Simulation summary

[HSE06-D3(BJ) on r2SCAN+rVV10 geometries] HfSSe (Se-Hf-S from the bottom) on ZrS2 bilayer in AbC AbC stacking, sites lettered from the bottom, anions in capitals, strained to a common lattice (remark: not checked against measurements): electrostatic potential step (vacuum above minus below) = 47.9 mV